{"formula": "Al6C3N2", "sg": "R-3m", "xc": "HSE06", "lattice thermal conductivity in its best direction at 300 K by the Boltzmann equation in HSE06 [W/(m K)]": 46.46}